First-principles data

Crystal & Space group & Case & Theory & Remark & Result \\
\hline
gas-phase abstraction pathway from IrH(CO)$_4$ + O to Ir(CO)$_4$ + OH & - & - & ωB97M-V//ωB97X-D3(BJ) & this method missed its lab check on transition metals' reaction enthalpies; strong spin-orbit coupling is left out & enthalpy change of the reaction at 298 K -117.1 kJ mol⁻¹; ΔG$_{rxn}$ (100 °C, 1 bar) -125.3 kJ mol⁻¹; ΔG$_{rxn}$ (200 °C, 1 bar) -127.4 kJ mol⁻¹; ΔG$_{rxn}$ (300 °C, 1 bar) -129.5 kJ mol⁻¹; ΔG$_{rxn}$ (400 °C, 1 bar) -131.5 kJ mol⁻¹ \\
a-In–Ga–Zn–O with cation ratio In:Ga:Zn = 10:1:1 & - & O atom (neighbours In at 2.05 Å (which has 4 O), Zn at 2.08 Å (5 O), In at 2.20 Å (6 O), In at 2.26 Å (6 O); 1.77 Å from the defect) at an O vacancy (charge +2; the missing O was bonded to 4 In; nearest metals In at 2.0 Å, In at 2.2 Å, In at 2.3 Å, In at 2.3 Å and Ga at 3.4 Å) & LAK ΔSCF on r2SCAN geometries & not checked against measurements; a learned potential made the glass; without the cell's charged background, about 0.2 eV higher per unit of positive charge & O 1s core-level shift (CLS) from the mean O binding energy in the pristine film 0.22 eV \\
HBr-adsorbed GaN(10$\bar{1}$0) (surface density 9.1 HBr nm⁻², no preadsorbed species) & - & 0.99 nm² slab cell & rev-vdW-DF2//r2SCAN+rVV10 & a rebuilt layer, which a real surface needn't reach & modification-induced vacuum level shift, measured against the potential deep inside the slab 1.58 eV \\
alpha-Al2O3 & R-3c & Y on Al's site next to Zr on Al's site, charge +1, atom: Zr with 6 O at 2.00 to 2.12 Å, part of the defect & r²SCAN & - & QTAIM atomic charge of Zr in the ground state 2.64 e \\
C-type Y$_2$O$_3$ & - & vanadium substitutional on yttrium, charge +2, on the Y site with 6 O at 2.25 to 2.33 Å, atom: O with 1 V at 1.77 Å and 3 Y at 2.49 to 2.55 Å, 1.8 Å from the defect & r2SCAN ΔSCF & such values missed their lab check & ΔBE(O 1s) vs. defect-free bulk 1.67 eV; initial-state component of the oxygen 1s XPS chemical shift, referenced to the defect-free host 2.17 eV; screening contribution to the O 1s binding-energy shift with respect to the pristine crystal -0.50 eV \\
parallel bilayer of GaS with its upper layer shifted 1/6 of the cell's long diagonal from AbbA AbbA stacking & - & under a vertical pressure of 8 GPa, sites lettered from the bottom, anions in capitals, AbbA BccB is at 1/3 & r2SCAN+rVV10 & not checked against measurements & E − E(AbbA BccB), or H − H(AbbA BccB) 209.17 meV per unit cell; distance from the top atomic plane of the lower layer to the bottom atomic plane of the upper layer 2.844 Å; electrostatic potential jump from the vacuum below to the vacuum above -10.3 mV \\
amorphous In-Ga-Zn oxide (In:Ga:Zn = 1:4:1) & - & O atom (bonded to 1 In and 3 Ga at 1.85 to 2.24 Å), defect-free, quenched sample 8 & r²SCAN & such values missed their lab check; a learned potential made the glass & ¹⁷O quadrupolar coupling constant C_Q 1.82 MHz; EFG asymmetry parameter η 0.30 \\
Ni & Fm$\bar{3}$m & open [11$\bar{2}$] step on the (111) surface, mean for Ni atoms coordinated by 9 atoms within 2.94 Å, non-reconstructed (354) vicinal with single-height steps separating terraces of width 9.8 Å & GGA-PBEsol & - & atomic shift from the bulk-truncated position perpendicular to the vicinal plane (positive toward the vacuum) -0.03 Å; average change from bulk in the lengths of bonds to neighboring atoms -0.6 %; occupied d-band center relative to the Fermi level -1.82 eV; local magnetic moment 0.68 μB \\
the aqueous cleavage of the Si-O bond of Si(OH)3-OB(OH)2 (a cluster model of borosilicate glass) by water (helped by H3PO4) & - & 3 further explicit waters, etchant at 1 mol/L, associative path & PBE0-D3(BJ)/SMD//B3LYP-D4 & this method missed its lab check & G(product complex) − G(separated reactants) at 25 °C 13.6 kJ mol⁻¹ \\
4H-SiC & P63mc & vanadium (V, which isn't a vacancy) on Si's site next to interstitial C, 4H polytype, charge +2, spin 1/2, on the quasi-cubic site of Si, about Cs symmetry, nucleus: C with 1 C at 1.44 Å and 3 Si at 1.90 to 1.99 Å, 2.92 Å from the atom with the most spin & DD-PBE0 on HSE06 geometries & - & isotropic ¹³C hyperfine coupling constant -3.42 MHz; dipolar part of the ¹³C hyperfine interaction, (A∥ − A$_{iso}$)/2 4.30 MHz; atomic spin population (Voronoi partitioning) 0.039 electrons \\
H_i in the interface region of HfO$_2$ on In-terminated InAs(001) & - & 1.8 Å into the InAs from interface 1, the upper cation-terminated (001) face of InAs against HfO2, bonded to 1 O at charge +1, bonded to 1 In at charge -1 & HSE & one site in one model; its depth differs with its charge; this method missed its lab check & effective electron correlation energy, U_eff, of the defect in charge state 0 -1.96 eV \\
gas-phase dissociative electron attachment e⁻ + Sb(SiMe3)Cl2 → SbCl2⁻ + SiMe3 & - & - & r2SCAN-D4//ωB97X-D3(BJ) & not checked against measurements; a ground state's spin is unsure & minimum energy thermochemically required for the reaction at 0 K 0.64 eV \\
HBr + bare WC(0001) (W-terminated) system & - & coverage 1.14 × 10¹⁴ cm⁻², molecular state & rev-vdW-DF2 & the same calculation in r2SCAN+rVV10 missed its lab check; at best metastable, as a reacted form is lower in r2SCAN+rVV10 & electronic adsorption energy ΔE$_{ads}$, exothermic negative -0.47 eV \\
the reaction SiBr2* → SiBr* + Br* on Mo/Si-terminated tetragonal MoSi2(110) & - & - & RPBE//rev-vdW-DF2 & - & energy barrier for the surface reaction from the adsorbed initial state 0.40 eV; apparent activation energy relative to the gas-phase reactant -1.56 eV \\
Be/Si co-doped zinc-blende GaN (16.7% Be and 16.7% Si, as fractions of cation sites) & - & fully relaxed Ga$_{32}$Be$_8$Si$_8$N$_{48}$ supercell, one special quasi-random structure & HSE06 on r2SCAN+rVV10 geometries & not checked against measurements & ΔE vs. wurtzite (B4) -12.1 meV per formula unit \\
GaAs & F$\bar{4}$3m & Ga-site Cr at a perfect 60° dislocation with Ga core, Burgers vector 1/2⟨110⟩, line along ⟨110⟩, glide plane (111), core structure: glide set, with a 5/7 ring and a single period, one defect per 16.0 Å of line & r²SCAN & - & shortest bond length of Cr at the dislocation core in the -1 charge state 2.47 Å; Löwdin atomic charge of Cr at the dislocation core (defect charge state -1) 0.85 e; Hirshfeld moment on the Cr atom at the dislocation core (q = -1) 3.61 μB; distance of the lowest-energy site from the dislocation core centre, charge state -1 3.2 Å; excess Voronoi cell volume in the defect-free core at its preferred segregation site (charge state -1) -1.1 % \\
CuAu-I ordered In$_{0.5}$Ga$_{0.5}$As & - & silver substitutional on gallium (Ag$_\text{Ga}$), net magnetization 1 μB (q = -1), 0 μB (q = -2) & DD-r2SCAN & - & (2-/-) charge transition level above the VBM 0.53 eV; (2-/-) charge transition level below the CBM 0.12 eV \\
Mo$_3$Al & Pm$\bar{3}$n & vacancy-mediated cobalt diffusion, substituting for Mo, as a complex with a vacant Mo site & RPBE on r2SCAN geometries & - & m_Co, lowest-energy state 0 μB \\
hydroxylated monoclinic HfO2(-111), with 2.3 terminal OH and 2.3 bridging OH per nm² & - & reaction O-H* + O-SiH(NMe2)2* → (O)2SiH(NMe2)* + HNMe2 (later ligand exchange; following O-H* + SiH(NMe2)3 → O-SiH(NMe2)2* + HNMe2; the grafted Si is bonded to one O of the surface), 1.31 nm² cell & rev-vdW-DF2//r2SCAN+rVV10 & not checked against measurements; other bonds change too & energy of reaction including desorption of the gaseous product 0.63 eV \\
amorphous gallium-zinc oxide (5:1 Ga:Zn) & - & Ga atom (bonded to 5 O at 1.83 to 2.05 Å), defect-free, melt-quenched sample 4 & HSE06 on r2SCAN geometries & such values missed their lab check; a learned potential made the glass & gallium-71 quadrupolar coupling C_Q 13.9 MHz \\
cleavage of adsorbed SiH$_2$I$_2$ to adsorbed SiHI$_2$ plus adsorbed H on Ni-terminated δ-Ni$_2$Si(100) (b < a < c) precovered to 22.9 Ni per nm² & - & slab cell with a surface area of 1.05 nm² & harmonic transition-state theory on rev-vdW-DF2 & this method missed its lab check on clean surfaces' barriers; it may split as it lands; the saddle is mainly another motion than the bond's breaking; further bonds break past the saddle & decadic logarithm of the forward rate coefficient in s⁻¹ at 200 °C 12.3; decadic logarithm of the forward rate coefficient in s⁻¹ at 300 °C 12.3; decadic logarithm of the forward rate coefficient in s⁻¹ at 400 °C 12.3 \\
Pd grain-boundary diffusion in the Σ = 11 (113)[1$\bar{1}$0] symmetric tilt GB of FCC Cu & - & - & r²SCAN & this method missed its lab check & E(substitutional Pd) − E(most stable Pd state there) 0.00 eV; relative energy of the substitutional Pd–vacancy pair on Cu sites, referenced to the most stable Pd state there 0.92 eV \\
gas-phase ligand exchange Mo(CH2CHCH2)Cp(CO)2 + BCl$_3$ → MoCpCl(CO)2 + BCl$_2$CH$_2$CHCH$_2$ & - & - & ωB97M-V//ωB97X-D3(BJ) & not checked against measurements & enthalpy change of the reaction at 298 K 73.2 kJ mol⁻¹; ΔG$_{rxn}$ (100 °C, 1 bar) 53.5 kJ mol⁻¹; ΔG$_{rxn}$ (200 °C, 1 bar) 49.1 kJ mol⁻¹; ΔG$_{rxn}$ (300 °C, 1 bar) 44.7 kJ mol⁻¹; ΔG$_{rxn}$ (400 °C, 1 bar) 40.5 kJ mol⁻¹ \\
MoC & P$\bar{6}$m2 & structure type: WC & r²SCAN & - & Mo Bader charge in its MoC_6 coordination unit 1.32 e; C Bader charge in its CMo_6 coordination unit -1.32 e \\